First-principles data

* LaAg6Si2 (P4/mmm): HSE06 hybrid DFT compression modulus 89 GPa
* C4H5BrN2O (P-1), at 4 GPa: r²SCAN+D3(BJ) (remark: doubtful: two programs disagree under rVV10) lattice parameter a 6.166 Å
* C12H4F4Cl2Se2 (P-1): HSE06+D3 computed direct gap Eg,dir 2.681 eV
* C2 N2 S1 Sc8 Se3 (C2/m), biaxially strained by -3% in the (001) plane: MS0 average DOS within approximately ±0.4 eV of the Fermi level 0.250 states/eV per atom
* Mg6 S2 Se3 Te1 (Pm): r2SCAN meta-GGA hole eff. mass (directional harmonic avg.) 0.655 m0
* Ni2Ga2Se5 (P-3m1): r²SCAN+rVV10 (remark: without LO-TO splitting) maximum zone-center phonon frequency (no LO-TO splitting) 308 cm^-1
* O2 S1 Sb1 Zr4 (P-6m2), under +1.5% shear between [0001] and [1-100]: r²SCAN+SOC computed electronic band gap 0.00 eV
* Au1 In4 Ni2 (R-3m): DFT (PBEsol) elastic tensor component C33 141.6 GPa, elastic tensor component C44 45.78 GPa, Poisson's ratio from the Hill-averaged bulk and shear moduli 0.362, longitudinal acoustic velocity (polycrystalline average) 3.760 km s⁻¹, transverse elastic wave velocity in the polycrystal 1.751 km s⁻¹, Debye temperature derived from elastic moduli 218.7 K
* Al1 B2 N3 (Cm), pressurized to 4.5 GPa: GLLB-SC electron effective mass 0.92 m0
* Mo1 Nb10 (C2/m): HSE06 hybrid DFT V/N 17.6 A^3/atom
* O8 Ti3 V1 (C222), biaxially strained by -1.5% in the (100) plane: r2SCAN meta-GGA V/N 11.1 A^3/atom
* BaTiP2 (R-3m): HSE06 hybrid DFT V/N 22.5 A^3/atom